First-principles data

| crystal | symmetry | case | measured | functional | remark | result |
|---|---|---|---|---|---|---|
| Ni₂Zr₂GeSb | Fdd2, No. 43 | Ta on the Zr site, 1 in 8 | - | HISS | - | density of states within about 0.4 eV of the Fermi energy 0.317 states/eV per atom |
| ZnInAsTe | R3m | (11-20) surface, 10.7 Å film | - | r²SCAN | - | EA 4.12 eV |
| PdNaKSe₂(110) slab | Cmc2₁, No. 36 | 14.3 Å film | - | HISS | - | ionisation energy 3.86 eV |
| AuAg₃S₂(010) slab | Ibam, No. 72 | 12.7 Å film | - | HSE06 | - | average nearest-neighbor distance 2.471 Å; vertical distance between the film's topmost and bottommost nuclei 10.73 Å; min. internuclear distance 2.362 Å |
| Al₂Ni₁₀SeS₃ | Amm2, No. 38 | - | - | r2SCAN+rVV10 | - | density of states within about 0.4 eV of the Fermi energy 0.515 states/eV per atom; mixing enthalpy with respect to I4/mmm Ni₅AlSe₂ and I4/mmm Ni₅AlS₂ -0.712 meV atom⁻¹ |
| ytterbium dibromide (YbBr₂) | Pbcn, No. 60 | (110) surface, 10.1 Å film | - | TM | doubtful: it includes the strain energy of another functional's geometry | surface energy γ 0.26 J m⁻² |
| Pt₂MoGe₃(110) slab | Pmc2₁, No. 26 | 10.1 Å film | - | SOGGA | doubtful: it includes the strain energy of another functional's geometry | surface energy γ 1.84 J m⁻² |
| AgScBaS₂Se | Cmcm, No. 63 | - | - | PBEsol | - | calculated min. direct gap 1.115 eV |
| Sn₃Ge₂Si₇ | Cm, No. 8 | - | - | HSE06 | doubtful: the average over energy may be far from the value at the Fermi level itself, and can even change the other way | density of states within about 0.4 eV of the Fermi energy 0.037 states/eV per atom |
| CuRh₄(110) slab | I4/m, No. 87 | 12.6 Å film | - | PBEsol | - | density of states within about 0.2 eV of the Fermi energy 1.347 states/eV per atom |
| Nb₄Ta₂CN₅ | C2/m, No. 12 | - | - | LDA | doubtful: it includes the strain energy of another functional's geometry | formation energy per atom -1.57 eV per atom |
| Fr2ZnTe2 | C2/c | I substituting for Te, 1 in 12 | - | PET-MAD-S 1.6 (machine-learned potential) | - | substitution energy -0.06 eV |
| HfTe₄ | C2/c, No. 15 | I on the Te site, 1 in 24 | - | MS-B86bl | - | density of states within about 0.4 eV of the Fermi energy 0.259 states/eV per atom |
| Sn₄As₃S | Cmmm, No. 65 | neutral Sn on the As site (site 1 of 2), 32-atom cell | - | HISS | - | density of states within about 0.4 eV of the Fermi energy 0.346 states/eV per atom |
| MgSn4Te5 | R-3m | - | - | PET-MAD-S 1.6 (machine-learned potential) | - | formation energy per atom -0.41 eV per atom |
| Ni₂RuVSi₅ | Imm2, No. 44 | - | - | r²SCAN | - | theoretical density 5.500 g/cm^3; average nearest-neighbor distance 2.346 Å; average distance between V and its 10 nearest neighbours 2.616 Å |
| AlBa₂SiP(010) slab | P2₁/m, No. 11 | 13.0 Å film | - | HSE06 | - | calculated E_gap 0.73 eV |
| NaCsPo(100) slab | P4/nmm, No. 129 | 5.4 Å film | - | HSE06 | - | ionisation energy 3.39 eV |
| RuZr₄ | I4/m, No. 87 | neutral Ru on the Zr site, 25-atom cell | - | N12 | - | density of states within about 0.4 eV of the Fermi energy 1.067 states/eV per atom |
| ZrTe | P-6m2 | Ta substituting for Zr, 1 in 18 | - | r²SCAN | - | substitution energy 2.49 eV |
| SrGeV₂O₈(100) slab | C2/m, No. 12 | 4.2 Å film | - | HSEsol | - | calculated E_gap 2.30 eV |
| Ti4SnN2O | P-6m2 | - | - | PBEsol | - | formation energy per atom -1.75 eV per atom |
| γ-VH2 | Fm-3m | neutral O interstitial, 24-atom cell | - | PBEsol | - | density of states within about 0.4 eV of the Fermi energy 0.533 states/eV per atom; total magnetic moment per cell 0.040 Bohr magnetons; largest local magnetic moment (spin contribution) 0.006 Bohr magnetons |
| CrZr₇N₈ | R-3m, No. 166 | - | - | HSE06 | - | largest local magnetic moment (spin contribution) 2.509 Bohr magnetons |
| Mn2AlSi | P4/mmm | (110) surface, 8.1 Å film | - | LDA | - | net magnetization 1.14 μB per atom |
| Na5InS4 | P21/m | neutral S vacancy (site 2 of 3), 40-atom cell, from the pure elements | - | r²SCAN | - | formation energy E_f 2.94 eV |
| zirconium(I) chloride (ZrCl) | P-3m1, No. 164 | 2D sheet, 2 layers | - | HSE06+D3(BJ) | - | calculated E_gap 0.00 eV |
| Li3PO4 | I-42m | - | Li3PO4 (lithiophosphate, Pmn21): density = 2.46 g/cm³ (measured specific gravity) | PBEsol | - | a-axis lattice constant 4.328 Å; lattice constant c 8.222 Å; theoretical density 2.497 g/cm^3; average nearest-neighbor distance 1.706 Å; mean nearest-neighbour (NN) separation for oxygen 1.555 Å |
| Ni₃W | I4/mmm, No. 139 | neutral vacant W site, 36-atom cell, W-rich | - | BEEF-vdW | doubtful: it includes the strain energy of another functional's geometry | formation energy E_f 0.67 eV |
| Rb4Al2InGa3 | Cm | - | - | r²SCAN | doubtful: the gap is so narrow that the bands may be inverted | electron band mass 0.21 m₀ |
| Nb₅Ta₂TiC₄ | P3m1, No. 156 | Mn on the Ti site, 1 in 4 | - | r²SCAN | - | substitution energy 1.25 eV |
| InCo₂Hf₂(100) slab | P4/mbm, No. 127 | 7.1 Å film | - | PBEsol | - | work function φ 3.78 eV |